Calculated properties

According to HSE06, a Si dangling bond (backed by two Si and one Ge, a centre of the Pb family) with added OH near the interface of SiO2 on pseudomorphic Si0.75Ge0.25(001) with the in-plane lattice constant of Si (d_int = 0.9 Å (in Si0.75Ge0.25, from interface #1)) (remark: one site in one model; shallow levels aren't counted; a lower structure may be missing; includes a wider rearrangement of the stack) has a charge state with the lowest formation energy at every Fermi level in the Si0.75Ge0.25 gap of 0.00 e.